α-vanadium pentoxide, under biaxial strain of -3.6% in the (001) plane, other dimensions fixed
functional: r2SCAN meta-GGA
mean electron effective mass: 3.61 m_e

spinel CdY2Se4 [No. 227], shear strain of +1.5% between the [110] and [001] directions
functional: DFT (PBEsol)
mean electron effective mass: 0.14 m_e

cubic perovskite yttrium orthoaluminate
functional: DFT-LDA
mean electron effective mass: 0.45 m_e

Li8SnO6 (octalithium stannate) [No. 148], at p = 9 GPa
functional: SCAN
mean electron effective mass: 0.68 m_e

diopside (CaMgSi2O6) [C2/c], +1% biaxial strain in the (001) plane
functional: r2SCAN meta-GGA
mean electron effective mass: 0.45 m_e

W3MoSe7Te [P3m1]
functional: rev-vdW-DF2
mean electron effective mass: 0.56 m_e

HfZrTi2O8 [P2]
functional: DFT (PBE)
mean electron effective mass: 0.77 m_e

Pb2SnTiO6 [No. 123]
functional: DFT (PBEsol)
remark: doubtful
mean electron effective mass: 0.71 m_e